With HSE06 on r2SCAN geometries, we obtain for an O atom (bonded to 4 In; 3.12 Å from the defect) at interstitial H (charge -1; as a hydroxyl; nearest metals In at 2.5 Å, Zn at 2.7 Å, In at 2.7 Å, In at 2.8 Å and Zn at 3.1 Å) in amorphous mixed oxide of indium, gallium and zinc in the atomic proportions 3:1:1 (remark: such values missed their lab check; a learned potential made the glass; it may ionize in a larger cell; metals trap two of the electrons, and in HSE06 such forms are almost never as stable as charge +1) a ¹⁷O quadrupole coupling C_Q (eQV_zz/h) of 3.33 MHz.

Calculations on an O atom (bonded to 2 In and 1 Ga at 1.88 to 2.32 Å) in amorphous In-Ga-O with In:Ga = 1:1 (defect-free quenched configuration #1) with r2SCAN with semicore states (remark: such values missed their lab check; a learned potential made the glass) yield a ¹⁷O quadrupole coupling C_Q (eQV_zz/h) of 4.77 MHz.

With r²SCAN, we obtain for an O atom (neighbours Ga at 1.96 Å (which has 5 O), Zn at 1.96 Å (4 O), In at 2.17 Å (5 O), In at 2.22 Å (5 O); 2.54 Å from the defect) at interstitial H (charge -1; as H on metal; nearest metals In at 1.9 Å, In at 2.0 Å, Zn at 2.2 Å, Ga at 3.2 Å and Zn at 3.3 Å) in underdense amorphous InGaZnO4 of density 5.53 g/cm³ (remark: such values missed their lab check; a learned potential made the glass; usually not the lowest form at this charge; the sign means little, as η is near 1) a ¹⁷O quadrupole coupling C_Q (eQV_zz/h) of 2.18 MHz and an asymmetry η_Q of the quadrupole coupling tensor of 0.92.

With LAK on r2SCAN geometries, we obtain for an O atom (bonded to 3 In and 1 Zn; 2.79 Å from the defect) at interstitial H (charge -1; as H on metal; nearest metals Zn at 1.7 Å, Zn at 1.7 Å, Ga at 2.8 Å, Zn at 3.0 Å and In at 3.1 Å) in amorphous In-Ga-Zn oxide (In:Ga:Zn = 5:1:6) (remark: such values missed their lab check; a learned potential made the glass; usually not the lowest form at this charge) a ¹⁷O quadrupole coupling C_Q (eQV_zz/h) of 1.21 MHz.

Calculations on an O atom (bonded to 1 In and 3 Zn; 2.91 Å from the defect) at an O vacancy holding one H (charge +1; as H on metal; the missing O was bonded to 4 In; nearest metals In at 1.9 Å, In at 2.2 Å, In at 2.5 Å, Zn at 2.9 Å and In at 2.9 Å) in amorphous In-Zn-O with In:Zn = 1:2 with HSE06 on r2SCAN geometries (remark: such values missed their lab check; a learned potential made the glass) yield a ¹⁷O quadrupole coupling C_Q (eQV_zz/h) of -2.24 MHz.

With LAK on r2SCAN geometries, we obtain for an O atom (bonded to 1 In and 3 Zn at 1.97 to 2.46 Å) in amorphous In-Zn-O with In:Zn = 1:3 (defect-free quenched configuration #1) (remark: such values missed their lab check; a learned potential made the glass) a ¹⁷O quadrupole coupling C_Q (eQV_zz/h) of 4.24 MHz.

With HSE06 on r2SCAN geometries, we obtain for an O atom (neighbours Ga at 1.90 Å (which has 4 O), Ga at 1.94 Å (3 O), Zn at 1.97 Å (4 O), Zn at 2.12 Å (4 O); 2.9 Å from the defect) at interstitial H (charge -1; as H on metal; nearest metals Ga at 1.6 Å, Ga at 1.9 Å, Ga at 2.6 Å, Zn at 2.7 Å and Zn at 3.2 Å) in amorphous Ga-Zn-O with Ga:Zn = 2:1 (remark: such values missed their lab check; a learned potential made the glass; usually not the lowest form at this charge; the sign means little, as η is near 1) a ¹⁷O quadrupole coupling C_Q (eQV_zz/h) of 3.06 MHz and an asymmetry η_Q of the quadrupole coupling tensor of 0.99.

Calculations on an O atom (bonded to 1 In and 3 Zn; 3.71 Å from the defect) at an O vacancy (charge +2; the missing O was bonded to 1 In, 1 Ga and 2 Zn; nearest metals Zn at 1.8 Å, In at 2.3 Å, Zn at 2.5 Å, Zn at 3.0 Å and Ga at 3.1 Å) in amorphous mixed oxide of indium, gallium and zinc in the atomic proportions 1:1:2 with HSE06 on r2SCAN geometries (remark: such values missed their lab check; a learned potential made the glass; includes a lasting rearrangement of the glass) yield a ¹⁷O quadrupole coupling C_Q (eQV_zz/h) of -2.74 MHz.

With LAK on r2SCAN geometries, we obtain for an O atom (bonded to 3 In and 1 Ga; 2.86 Å from the defect) at an O vacancy holding one H (charge -1; as H on metal; the missing O was bonded to 3 Ga; nearest metals In at 1.6 Å, Zn at 1.7 Å, In at 2.6 Å, Ga at 2.7 Å and Zn at 3.9 Å) in amorphous mixed oxide of indium, gallium and zinc in the atomic proportions 1:2:1 (remark: such values missed their lab check; a learned potential made the glass; metals trap two of the electrons, and in HSE06 such forms are almost never as stable as charge +1; the sign means little, as η is near 1) a ¹⁷O quadrupole coupling C_Q (eQV_zz/h) of 2.34 MHz.

Calculations on an O atom (bonded to 2 In and 1 Zn; 3.91 Å from the defect) at an O vacancy (charge 0; the missing O was bonded to 1 In, 1 Ga and 1 Zn; nearest metals Zn at 1.7 Å, In at 1.8 Å, Ga at 2.4 Å, Zn at 2.9 Å and In at 3.2 Å) in amorphous mixed oxide of indium, gallium and zinc in the atomic proportions 2:1:2 with r²SCAN (remark: such values missed their lab check; a learned potential made the glass) yield a ¹⁷O quadrupole coupling C_Q (eQV_zz/h) of 2.28 MHz and an asymmetry η_Q of the quadrupole coupling tensor of 0.88.

Calculations on an O atom (bonded to 4 In; 3.39 Å from the defect) at interstitial H (charge +1; as a hydroxyl; nearest metals In at 2.5 Å, Ga at 2.7 Å, In at 2.7 Å, In at 2.8 Å and In at 3.1 Å) in amorphous In-Ga-Zn oxide (In:Ga:Zn = 2:1:1) with HSE06 on r2SCAN geometries (remark: such values missed their lab check; a learned potential made the glass) yield a ¹⁷O quadrupole coupling C_Q (eQV_zz/h) of 3.41 MHz.

With HSE06 on r2SCAN geometries, we obtain for an O atom (bonded to 2 In and 2 Zn at 2.01 to 2.19 Å) in amorphous In-Zn-O with In:Zn = 2:1 (defect-free quenched configuration #1) (remark: such values missed their lab check; a learned potential made the glass) a ¹⁷O quadrupole coupling C_Q (eQV_zz/h) of 4.36 MHz.